formula; system; theory; remark; result
the gas-phase ligand exchange SiCl3CH3 + Al(CH3)3 → SiCl2(CH3)2 + Al(CH3)2Cl; -; ωB97X-D3(BJ); -; "activation entropy at 298 K and 1 bar (from separated reactants, singlet path) -190.8 J/(mol K); zero-point contribution to the activation enthalpy (from separated reactants, singlet path) 9.8 kJ/mol"
the gas-phase protolysis Mo(N(CH3)2)4 + (CH3)2NNH2 → Mo(CH3N(CH3)NH)(N(CH3)2)3 + HN(CH3)2; -; ωB97X-D3(BJ); -; "activation entropy at 298 K and 1 bar (from separated reactants, singlet path) -198.5 J/(mol K); zero-point contribution to the activation enthalpy (from separated reactants, singlet path) -2.3 kJ/mol"
homogeneous gas-phase protolytic reaction between TiF4 and HBr producing TiBrF3 and HF; -; ωB97X-D3(BJ); -; "activation entropy at 298 K and 1 bar (from separated reactants, singlet path) -129.5 J/(mol K); zero-point contribution to the activation enthalpy (from separated reactants, singlet path) 0.4 kJ/mol"
the gas-phase abstraction W(CH3)6 + CH3 → W(CH2)(CH3)5 + CH4; -; ωB97X-D3(BJ); -; "activation entropy at 298 K and 1 bar (from separated reactants, doublet path) -130.7 J/(mol K); zero-point contribution to the activation enthalpy (from separated reactants, doublet path) -1.9 kJ/mol"
gas-phase proton-transfer ligand exchange between Ni(acac)2 and HCOOH forming Ni(HCOO)(acac) + Hacac; Hacac: acetylacetone (enol), acac: acetylacetonate; ωB97X-D3(BJ) (ωB97X-V for some structures); a ground state's spin is unsure; "activation entropy at 298 K and 1 bar (from separated reactants, triplet path) -181.0 J/(mol K); zero-point contribution to the activation enthalpy (from separated reactants, triplet path) -2.8 kJ/mol"
gas-phase CH4 activation by Ir(CH2CHCH2)(CO)2 through oxidative addition to yield IrH(CH2CHCH2)(CH3)(CO)2; -; ωB97X-D3(BJ); -; "activation entropy at 298 K and 1 bar (from separated reactants, singlet path) -139.4 J/(mol K); zero-point contribution to the activation enthalpy (from separated reactants, singlet path) -1.1 kJ/mol"
the gas-phase ligand exchange SiBr2(CH3)2 + Al(CH3)3 → SiBr(CH3)3 + Al(CH3)2Br; -; ωB97X-D3(BJ); -; "activation entropy at 298 K and 1 bar (from separated reactants, singlet path) -198.2 J/(mol K); zero-point contribution to the activation enthalpy (from separated reactants, singlet path) 10.4 kJ/mol"
gas-phase protolysis TaH2Cp2(OH) + H2O → TaHCp2(OH)2 + H2; -; ωB97X-D3(BJ); -; "activation entropy at 298 K and 1 bar (from separated reactants, singlet path) -147.1 J/(mol K); zero-point contribution to the activation enthalpy (from separated reactants, singlet path) -2.8 kJ/mol"
homogeneous gas-phase protolytic reaction between SiH2I2 and PH3 producing PH2SiHI2 and H2; -; ωB97X-D3(BJ); -; "activation entropy at 298 K and 1 bar (from separated reactants, singlet path) -146.6 J/(mol K); zero-point contribution to the activation enthalpy (from separated reactants, singlet path) -2.7 kJ/mol"
gas-phase abstraction Ru(chd)(CO)3 + Br → Ru(cyclo[CH2CHCHCHCHCH])(CO)3 + HBr; chd: 1,3-cyclohexadiene; ωB97X-D3(BJ); -; "activation entropy at 298 K and 1 bar (from separated reactants, doublet path) -113.0 J/(mol K); zero-point contribution to the activation enthalpy (from separated reactants, doublet path) -19.1 kJ/mol"
the gas-phase ligand exchange Sn(CH3)3Cl + Al(CH3)3 → Sn(CH3)4 + Al(CH3)2Cl; -; ωB97X-D3(BJ); -; "activation entropy at 298 K and 1 bar (from separated reactants, singlet path) -194.1 J/(mol K); zero-point contribution to the activation enthalpy (from separated reactants, singlet path) 8.3 kJ/mol"
InF3 + SiH2Cl2 → In(SiHCl2)F2 + HF (silylation, gas phase); -; ωB97X-D3(BJ); -; "activation entropy at 298 K and 1 bar (from separated reactants, singlet path) -148.9 J/(mol K); zero-point contribution to the activation enthalpy (from separated reactants, singlet path) -5.3 kJ/mol"
gas-phase protolysis Mo(CH2CHCH2)Cp(CO)2 + HBr → MoCpBr(CO)2 + CH3CHCH2; -; ωB97X-D3(BJ); -; "activation entropy at 298 K and 1 bar (from separated reactants, singlet path) -146.6 J/(mol K); zero-point contribution to the activation enthalpy (from separated reactants, singlet path) 0.6 kJ/mol"
the gas-phase abstraction Ni(dmap)2 + CH3 → Ni(CH3N(CH3)CH2CH(CH2)O)(dmap) + CH4; dmap: 1-dimethylamino-2-propoxide; ωB97X-D3(BJ); -; "activation entropy at 298 K and 1 bar (from separated reactants, doublet path) -129.7 J/(mol K); zero-point contribution to the activation enthalpy (from separated reactants, doublet path) -3.9 kJ/mol"
gas-phase reaction CoCp2 + Si(OH)3(Si(OH)3) → Co(Si(OH)3)Cp + Si(OH)3(cyclo[CHCHCHCHCH]); "second reactant: a molecular model of an oxygen vacancy, which is an Si-Si bond; surface modeled: silica"; ωB97X-D3(BJ); another of the model's groups binds in the highest saddle, which may lie too low; "activation entropy at 298 K and 1 bar (from separated reactants, quartet path) -206.2 J/(mol K); zero-point contribution to the activation enthalpy (from separated reactants, quartet path) 10.4 kJ/mol"
gas-phase CH3OH activation by IrH(CO)3 through oxidative addition to yield IrH2(CH3O)(CO)3; -; ωB97X-D3(BJ); -; "activation entropy at 298 K and 1 bar (from separated reactants, singlet path) -166.4 J/(mol K); zero-point contribution to the activation enthalpy (from separated reactants, singlet path) -5.3 kJ/mol"